{"formula": "Cd2SnGeP4(0 0 1) slab", "sg": "I-4", "xc": "r2SCAN", "surface energy [J/m²]": 0.8}
{"formula": "Ge3Se4Br4", "sg": "P-42m", "xc": "HSE06", "calculated band gap [eV]": 2.3}
{"formula": "BiMg2VO6", "sg": "Pnma", "xc": "r2SCAN", "electron self-trapping energy [eV]": 0.80, "depth of the self-trapped electron's level [eV]": 1.82, "self-trapping energy of an electron on a metal or metalloid [eV]": 0.80}
{"formula": "TaW7", "sg": "P4/mmm", "xc": "r2SCAN", "bulk modulus [GPa]": 305}